[r²SCAN] diffusion of Al within the plane of the Σ3 (112)/[1-10] symmetric tilt GB of FCC Ir (remark: this method missed its lab check): segregation energy from the energetically most favorable site in bulk iridium (negative if exothermic) = -0.11 eV